{"compound": "a-SiO₂ surface at a coverage of 4.1 OH/nm²", "system": "band of the bend of OH bonded to Si (mixed with the Si-O stretch of OH bonded to Si; motion of the slab's own bonds; the lower in wavenumber of 2 such; one mode per cell) at the reacting site before the step O-H* + SiMe3Cl → O-SiMe2Cl* + CH4, 1.5 nm² cell", "method": "r²SCAN+rVV10", "remark": "such values missed their lab check in r2SCAN+rVV10; one small patch, and a learned potential made the glass; less sure, as it couples to atoms that were held", "harmonic wavenumber [cm-1]": 830}
{"compound": "amorphous InGaZnO4", "system": "Zn atom (bonded to 4 O; 3.09 Å from the defect) at interstitial H (charge -1; as a hydroxyl; nearest metals Ga at 2.4 Å, Ga at 2.4 Å, Zn at 2.6 Å, Zn at 3.1 Å and Zn at 3.1 Å)", "method": "r²SCAN", "remark": "not checked against measurements; a learned potential made the glass; metals trap two of the electrons, and in HSE06 such forms are almost never as stable as charge +1; includes a lasting rearrangement of the glass; without the cell's charged background, about 0.2 eV higher per unit of positive charge; with the core hole its sign may differ", "initial-state Zn 1s binding-energy shift (relative to its element's mean in the defect-free film) [eV]": -0.08, "initial-state Zn 1s binding-energy shift (relative to the same atom without the defect) [eV]": 0.10}
{"compound": "hydroxylated monoclinic HfO2(-111), with 2.3 terminal OH and 2.3 bridging OH per nm²", "system": "surface Hf atom (bonded to 6 O, and to O of the adsorbate; 1.8 Å below the adsorbate-free surface's top heavy atom; one of 2 alike) beside reacted MeSO3H (split into CH3O3S (on Hf) and H (on O)), coverage 0.76 per nm²", "method": "r²SCAN on r²SCAN+rVV10 geometries", "remark": "other products may be lower", "Bader charge of Hf (ground state) [e]": 2.68, "Bader charge of Hf (with the core hole, counting its charge) [e]": 2.83}
{"compound": "thermal ALD of Mo on Mo(110) from Mo((CH3)3CN)2Cl2, then CH3CH2I, then H2", "system": "doses: 10 Pa for 2 s then 100 Pa for 10 s then 100 Pa for 10 s, with 5 s purges", "method": "a mean-field microkinetic model on rev-vdW-DF2 (worse than guessing on published processes)", "remark": "this model missed its lab check; the model has no sink for the precursor's carbon, so any that stays limits growth; no growth of Mo, with solid C favoured; that may be false, as this functional puts deposition too far uphill; not yet steady", "net Mo growth per cycle (300 °C) [atoms/nm²]": 0.0072}